When an ultrathin sheet of monoclinic Zr2Pt3Se10 (#12) (1 monolayer) is calculated with r²SCAN+D3(BJ), the average distance from each atom to its closest neighbor is 2.560 angstrom, the thickness between the outermost atoms is 3.369 angstrom, the lattice parameter a is 3.735 angstrom and the b-axis length is 31.31 angstrom.
We ran DFT-r2SCAN on Au substituting for Ag (site 4 of 5) in Ag5CuAl4 (Pm) (1 in 20) and found that its lattice parameter a is 2.868 angstrom, its b-axis length is 4.518 angstrom, its unit cell dimension c is 12.30 angstrom, its mean dopant–neighbour distance over the 12 closest atoms is 2.850 angstrom and its per-atom volume change ΔV/V0 is -0.070 %.
When P at the O position (PO) in hexagonal BaSrO2 (#187) (1 in every 18 substituted) is calculated with DFT-r2SCAN, the total spin magnetic moment of the cell is 0.999 μ_B and the highest spin moment of any atom is 0.304 μ_B.
We ran PET-OMat-S (machine-learned potential) on tetragonal Hf4Fe2PdPtSb4 (#82) and found that its polycrystalline transverse sound velocity is 2.468 km s⁻¹ and its Debye temperature from elastic constants is 301.6 K.
We ran DFT-r2SCAN on Bi at the Sc position (BiSc) in cubic ScZr3O (#221) (1 in every 8 substituted) and found that its lattice parameter a is 4.553 angstrom, its mean dopant–neighbour distance over the 12 closest atoms is 3.242 angstrom and its per-atom volume change ΔV/V0 is 0.228 %.
We ran DFT-r2SCAN on the (11-20) facet of hexagonal Pt2SnBi (#187) (film thickness 6.4 Å) and found that its average distance from each atom to its closest neighbor is 2.693 angstrom, its slab thickness d between the centres of the outermost atoms is 4.534 angstrom and its shortest interatomic distance is 2.645 angstrom.
When monoclinic CdHgZn2S3Se (#8) is calculated with DFT-r2SCAN, the polycrystalline transverse sound velocity is 2.010 km s⁻¹ and the Debye temperature from elastic constants is 235.4 K.
We ran SG4 on Bi at the Sn position (BiSn) (site 3 of 3) in tetragonal Ni5Sn7 (#107) (1 in every 21 substituted) and found that its density of states within about 0.4 eV of the Fermi energy is 0.465 states/eV per atom.